Mo3Co2NiSi3 in P3m1, +1% uniaxial strain along [1-100]; DFT-r2SCAN; calculated band gap 0.00 eV
La4InSbSe2 in P2/m; HISS; calculated band gap 0.00 eV
Ca2MgCo2 in Immm; DFT-HSE06; calculated band gap 0.00 eV
Y3PdNiCuIn3 in P-6; DFT-PBEsol; calculated band gap 0.00 eV
AlO in Imm2, -2% (010) biaxial strain; PBE0; calculated band gap 3.74 eV
CaCu2Se2 in P-3m1; DFT-HSE06; calculated band gap 1.87 eV
PbHg2Se2Te in Immm, lattice fixed to that of PbCd2Se2Te; DFT (LDA); calculated band gap 0.00 eV
TiSn2S6 in P-31m, on the lattice of HfSn2S6; HLE17; calculated band gap 0.35 eV
Cd4Hg2SeSTe4 in C222; DFT-HSE06; calculated band gap 0.76 eV
ReAu3Cu in C2/c; DFT-HSE06; calculated band gap 0.00 eV
CaAuSb in P63mc, (10-10) in-plane biaxial strain of +2.4%, no out-of-plane cell relaxation; rVV10; calculated band gap 0.00 eV
CsYCdCl6 in P312; r2SCAN0; calculated band gap 6.69 eV